According to DFT (r2SCAN), In1 N15 Si6 Ta6 (P-62m, hexagonal) has a bulk modulus B of 128 GPa.
According to DFT (r2SCAN), C4 Re2 Ti3 (R-3m, rhombohedral) has a bulk modulus B of 300 GPa.
At the DFT (r2SCAN) level, CdB2O4 (P63) shows a bulk modulus B of 191 GPa.
At the r²SCAN+rVV10 level, Al5 Gd1 Lu2 O12 (I4₁22, tetragonal) shows a bulk modulus B of 195 GPa.
According to DFT (r2SCAN), Ti2CrSi6 (C222) has a bulk modulus B of 155 GPa.
At the r²SCAN+rVV10 level, Al1 Be3 Cu3 Si1 Te8 (P-4, tetragonal) shows a bulk modulus B of 61 GPa.
According to r²SCAN+rVV10, Be1 Ga2 O4 (R-3, rhombohedral) has a bulk modulus B of 161 GPa.
At the DFT (r2SCAN) level, C2 Hf2 N1 Zr1 (P6₃/mmc, hexagonal) shows a bulk modulus B of 251 GPa.
According to DFT (r2SCAN), D03 Fe₃Co (Fm-3m, cubic) has a bulk modulus B of 202 GPa.
At the DFT (r2SCAN) level, Ir1 O4 Sr1 (C2/c, monoclinic) shows a bulk modulus B of 74 GPa.
At the DFT (r2SCAN) level, CsZr2N3 (I4/mmm) shows a bulk modulus B of 147 GPa.
At the r²SCAN+U level, Al1 Mn1 O3 (P-1, triclinic) shows a bulk modulus B of 211 GPa.
At the r²SCAN+U level, Al2 Ni5 O8 (C2/m, monoclinic) shows a bulk modulus B of 198 GPa.
According to r²SCAN+rVV10, As12 Gd1 Sb11 Te36 (Cm, monoclinic) has a bulk modulus B of 25 GPa.
According to DFT (r2SCAN), Cu2 Ge3 Sr3 (Cmcm, orthorhombic) has a bulk modulus B of 50 GPa.
Measurements on MgSiO3 (Pnma) find a bulk modulus of 246.4 GPa (perovskite (orthorhombic), 298 K, adiabatic). At the DFT (r2SCAN) level, bridgmanite (magnesium metasilicate) (Pnma, orthorhombic) shows a bulk modulus B of 257 GPa.